Calculated properties

bare C54-TiSi2(001), surface Ti atom (bonded to 6 Si, and to F and N of the adsorbate; 0.1 Å above the adsorbate-free surface's top heavy atom) beside reacted NF3 (split into N (on Si and Ti), F (on Si) and 2 × F (on Ti)), coverage 0.64 per nm² by PBEsol ΔSCF on r2SCAN+rVV10 geometries (remark: its lab check passed, but had no case like this; the thin slab distorts; the surface is metastable, as it has a lower form; its calibration, in a metal, may not carry over; other products may be lower) => binding energy Eb of the titanium 2p3/2 level with respect to the Fermi energy after calibration to one experimental line 454.58 eV
clean TiN(100) surface, surface Ti atom (bonded to 5 N, and to F of the adsorbate; level with the adsorbate-free surface's top heavy atom; Ti-N 2.03 to 2.24 Å, Ti-adsorbate F 2.03 Å; one of 2 alike) beside intact adsorbed WF6, surface coverage 0.86 nm⁻² by RPBE ΔSCF on r2SCAN+rVV10 geometries (remark: its lab check passed, but had no case like this; its calibration, in a metal, may not carry over) => binding energy Eb of the titanium 2p3/2 level with respect to the Fermi energy after calibration to one experimental line 455.06 eV